Calculated properties

At the r2SCAN+rVV10 level, TaSi2 (10-10) deposited on CsPbF3 (110) (remark: this method failed a lab check: work of separation) shows a work of separation of 1.28 J/m².

At the r2SCAN+rVV10 with HSE06 band edges level, P-4m2 AlInAs2(112) [zincblende (110)] on R3m MoS2(0001) shows a valence offset (film less substrate) of 0.29 eV and a conduction offset (film less substrate) of 0.28 eV.

At the r2SCAN with HSE06 band edges level, the interface between CoSb and 3C-SiC (100) (remark: this method failed its lab check) shows an electron barrier of 0.50 eV and a hole barrier of 1.72 eV.

According to r2SCAN+rVV10 with HSE06 band edges, AlGaAs2 (100) [zincblende (110)] with a CdSiAs2 (110) overlayer (remark: not checked against measurements) has a valence offset (film less substrate) of 0.07 eV and a conduction offset (film less substrate) of -0.23 eV.

According to r²SCAN, the a-Al2O3/crystalline Ag3W interface, interfacial oxygen 2 nm⁻² (remark: a learned potential made the glass) has a work function of the parted electrode of 4.914 eV and a unrelaxed work of separation of 2.245 J/m².

At the r2SCAN+rVV10 level, Fm-3m CaF2(110) on P42/mnm RuO2(100) (remark: an idealized interface; this method failed its lab check) shows an inverse interface capacitance with relaxed ions of 3.9 m²/F and an added equivalent oxide thickness with relaxed ions of 1.3 Å.

According to r2SCAN+rVV10 with HSE06 band edges, a Fe2B (001) contact on RbI (100) (remark: this method failed a lab check: a barrier's change between two metals on one substrate) has an electron barrier of 3.53 eV and a hole barrier of 1.08 eV.

At the r2SCAN+rVV10 with HSE06 band edges level, InGaN2 (100) [wurtzite (11-20)] with a SiGe (110) overlayer shows a valence offset (film less substrate) of 1.35 eV and a conduction offset (film less substrate) of 0.76 eV.

At the r2SCAN+rVV10 level, the Cu (001)/ζ-Fe2N-type W2C (101) interface shows a work of separation of 3.44 J/m², a work of adhesion (at most twice the metal's surface energy) of 3.44 J/m², a contact angle of 45 degrees and a spacing of 1.53 Å.

At the r²SCAN level, the interface between VRh and GaSb (100) shows an interface energy of 0.37 J/m².

At the r2SCAN+rVV10 with HSE06 band edges level, a vertical Mo0.5W0.5Te2/HfS2 heterostructure of monolayers (remark: unreliable, as it has next to no gap; this method failed a lab check: barrier for holes) shows a hole barrier from the lower sheet into the upper of -1.847 eV.

According to r2SCAN+rVV10 with HSE06 band edges, P-3m1 Nd2O2Se(01-11) on Fm-3m CsH(100) (remark: 4f levels left out) has a valence offset (film less substrate) of 0.09 eV and a conduction offset (film less substrate) of -0.15 eV.

According to r2SCAN+rVV10, HfB12 (111) deposited on BaAl2O4 (0001) has a shortest distance across of 1.40 Å and an interface dipole of 4.85 eV.

According to r2SCAN+rVV10, the Ir (001)/orthorhombic perovskite-type LaScO3 (100) interface (remark: this method failed a lab check: a work of adhesion's change between two substrates) has a work of separation of 2.14 J/m², a work of adhesion (at most twice the metal's surface energy) of 2.14 J/m² and a contact angle of 113 degrees.

At the r2SCAN+rVV10 with HSE06 band edges level, the Sb (0001)/rock salt-type LiCl (110) interface shows an electron barrier of 4.11 eV.

According to r2SCAN+rVV10, Cr2AlC (0001) deposited on In2Si2O7 (110) has a shortest distance across of 1.98 Å and an interface dipole of 0.29 eV.

At the r²SCAN level, the interface between ZrW2 and Ge (111) shows an interface energy of 0.24 J/m².

At the r²SCAN level, C_Si at the graded SiO2/Si(111) interface (1.95×10¹⁴ per cm²) (remark: energies inside the oxide are probably several eV too high; an idealized interface; this method failed its lab check) shows an energy relative to the main interface site (in place of Si, in the interior of Si) of 0.39 eV, an energy relative to the main interface site (in place of Si, in the sixth atomic layer of Si) of 0.37 eV, an energy relative to the main interface site (in place of Si, in the third atomic layer of Si) of 0.01 eV, an energy relative to the main interface site (in place of Si, in the first atomic layer of Si) of 2.06 eV, an energy relative to the main interface site (in place of Si, in the second atomic layer of Si) of 0.00 eV and an energy relative to the main interface site (in place of Si, in the interior of SiO2) of 4.70 eV.

According to r2SCAN+rVV10, LaRh2 (100) deposited on Zn3P2 (001) has a shortest distance across of 2.20 Å and an interface dipole of -0.17 eV.

At the dielectric-dependent PBE0 level, a-Ga0.9Sc0.1O1.5 on top of GaN (remark: a learned potential made the glass) shows a calculated insulator gap of 4.867 eV.

At the r2SCAN with HSE06 band edges level, ScSi on Si(001), with segregated Zn (remark: this method failed its lab check) shows an electron barrier of 0.45 eV and a hole barrier of 0.67 eV.

According to a dielectric-dependent hybrid + spin-orbit coupling, the LaScO3/La0.5Y0.5Sc0.75In0.25O3 heterojunction on a (001) LaScO3 substrate (remark: this method failed a lab check: barrier for electrons) has an electron barrier from the first layer into the second of 0.240 eV.

At the r2SCAN+rVV10 level, Fd-3m YRh2(111) on Cmcm Zr3AlN(010) shows a work of separation of 4.07 J/m², a shortest distance across of 2.32 Å and a contact potential of -0.52 eV.

At the r2SCAN with HSE06 band edges level, the interface between FeNi and GaN (0001) (remark: this method failed its lab check) shows an electron barrier of 1.27 eV and a hole barrier of 1.89 eV.